With LDA, we obtain for Pb$_3$HfZr$_2$O$_9$ [#65] (remark: doubtful: it includes the strain energy of another functional's geometry) a formation energy per atom of -2.8 eV per atom. With LDA, we obtain for RuRh [#12] (remark: doubtful: it includes the strain energy of another functional's geometry) a formation energy per atom of 0.1 eV per atom. Calculations on AuSi$_4$ [#68] with PET-OMat-S (machine-learned potential) yield a formation energy per atom of 0.3 eV per atom. With SevenNet-0 (machine-learned potential), we obtain for Zr$_2$AgCu$_3$ [#156] a formation energy per atom of 0.2 eV per atom. Calculations on ZrTi$_2$CrC$_4$ [#12] with PET-OMat-S (machine-learned potential) yield a formation energy per atom of -0.5 eV per atom. Calculations on Pd$_2$Ag$_3$ [#123] with PET-OMat-S (machine-learned potential) yield a formation energy per atom of 0.0 eV per atom. With PET-OMat-S (machine-learned potential), we obtain for YSc$_2$GaN$_4$ [#1] a formation energy per atom of -1.4 eV per atom. Calculations on Sc$_2$Ge$_2$Te$_5$ [#164] with vdW-DF-C09 (remark: doubtful: it includes the strain energy of another functional's geometry) yield a formation energy per atom of -0.7 eV per atom. Calculations on InGaSe2 [P63mc] with PBE+D3 (remark: doubtful: it includes the strain energy of another functional's geometry) yield a formation energy per atom of -0.5 eV per atom. With PBEsol, we obtain for NaH$_2$PO$_3$Te [#8] a formation energy per atom of -1.4 eV per atom. Calculations on WMo4C5 [Amm2] with PBEsol yield a formation energy per atom of -0.2 eV per atom. Calculations on Nb3CN2 [Pmmm] with PBE yield a formation energy per atom of -0.9 eV per atom. With r²SCAN, we obtain for ZrNbF6 [Fm-3m] a formation energy per atom of -3.2 eV per atom. Calculations on InGaSeTe [Fmmm] with PBEsol yield a formation energy per atom of -0.4 eV per atom. With SCAN, we obtain for TaTiSi$_2$ [#47] (remark: doubtful: it includes the strain energy of another functional's geometry) a formation energy per atom of -0.4 eV per atom. With LDA, we obtain for Mo2SSeTe2 [Cm] (remark: doubtful: it includes the strain energy of another functional's geometry) a formation energy per atom of -0.5 eV per atom. Calculations on SnSi$_5$C$_2$Ge$_4$ [#6] with WC (remark: doubtful: it includes the strain energy of another functional's geometry) yield a formation energy per atom of 0.2 eV per atom. With PBEsol, we obtain for SnGe2Te3 [C2/m] (remark: doubtful: it includes the strain energy of another functional's geometry) a formation energy per atom of -0.1 eV per atom. With PBEsol, we obtain for Ru$_2$FePb [#225] a formation energy per atom of 0.4 eV per atom. With r²SCAN, we obtain for KBiHf$_2$O$_6$ [#38] (Amm2 starting geometry) (remark: doubtful: it includes the strain energy of another functional's geometry) a formation energy per atom of -3.0 eV per atom. With r²SCAN, we obtain for Zr$_5$Se$_6$Te$_4$ [#156] (remark: doubtful: it includes the strain energy of another functional's geometry) a formation energy per atom of -1.4 eV per atom. With PBEsol, we obtain for TaZr$_2$C$_2$Si [#156] a formation energy per atom of -0.8 eV per atom. Calculations on In3P2Sb [C222] with PET-MAD-S 1.6 (machine-learned potential) yield a formation energy per atom of -0.3 eV per atom. With PET-MAD-S 1.6 (machine-learned potential), we obtain for ZrSiGe$_2$ [#156] a formation energy per atom of 0.3 eV per atom. With PBE, we obtain for Pd$_5$Ni$_3$Cu$_2$C$_2$ [#216] a formation energy per atom of 0.3 eV per atom. Calculations on Pb$_5$CdS$_4$Se$_2$ [#38] with LDA (remark: doubtful: it includes the strain energy of another functional's geometry) yield a formation energy per atom of -0.5 eV per atom. With BLYP, we obtain for Ca$_2$FeNiO$_6$ [#123] (remark: doubtful: it includes the strain energy of another functional's geometry) a formation energy per atom of -1.9 eV per atom. With r²SCAN, we obtain for HfTiF$_8$ [#3] (remark: doubtful: it includes the strain energy of another functional's geometry) a formation energy per atom of -3.8 eV per atom. With optB88-vdW, we obtain for TaReMoP$_3$ [#38] a formation energy per atom of -0.5 eV per atom. Calculations on WC-type TaAs with LDA yield a formation energy per atom of -0.6 eV per atom. Calculations on Na$_2$LiNbO$_4$ [#187] with r²SCAN (remark: doubtful: it includes the strain energy of another functional's geometry) yield a formation energy per atom of -2.0 eV per atom. Calculations on VW$_2$Mo$_3$C$_6$ [#156] with PBE yield a formation energy per atom of -0.2 eV per atom.